the elementary step CH3OH* + Cl* ⟶ CH3O* + HCl* on Cl-precovered Ru(0001) at 5.9 Cl per nm² (1.02 nm² cell) was studied in rev-vdW-DF2 (remark: the saddle has no imaginary mode on a rigid slab; the barrier may be too low, as DFT didn't follow the whole path; DFT didn't follow the whole path; the saddle is mainly another motion than the bond's breaking), where its O-H distance in the transition state (breaking bond) equals 1.06 Å, its H-Cl distance in the transition state (forming bond) equals 1.76 Å, its net Bader charge on the adsorbate in the transition state equals -0.54 e and its zero-point correction to the forward barrier equals -0.07 eV.

Within rev-vdW-DF2, the elementary step HCOOH* + Cl* ⟶ HCOO* + HCl* on Cl-precovered Mo(321) at 7.2 Cl per nm² (1.11 nm² cell) (remark: the barrier may be too high, as the path starts above the reactants' lowest state; the layer rearranges into a higher form than its reference, and a lower one may exist) is found to have a O-H distance in the transition state (breaking bond) of 1.30 Å, a H-Cl distance in the transition state (forming bond) of 1.48 Å, a magnitude of the transition state's imaginary frequency (rigid slab) of 218 cm-1, a net Bader charge on the adsorbate in the transition state of -0.67 e and a zero-point correction to the forward barrier of -0.11 eV.